Within HSE, the oxygen vacancy near the interface between amorphous Al₂O₃ and ZnO(112̄0) (z = 4.2 Å into a-Al₂O₃ (z = 0 at interface 2), bonding neighbors: 3 Al) (remark: one site in one model; one charge is only metastable; not converged with the cell's size; a lower structure may be missing; this method missed its lab check) is found to have a thermodynamic charge-state transition energy (+2/+1) from the valence band top of ZnO of 5.26 eV, a depth of the (+2/+1) level below the ZnO conduction band minimum of -2.74 eV, an E(+2/+1) − EV, with EV of amorphous Al₂O₃ of 5.59 eV, a trap depth below the conduction band of amorphous Al₂O₃, +2/+1 transition of -0.15 eV, a thermodynamic charge-state transition energy (+2/0) from the valence band top of ZnO of 3.94 eV and a depth of the (+2/0) level below the ZnO conduction band minimum of -1.41 eV.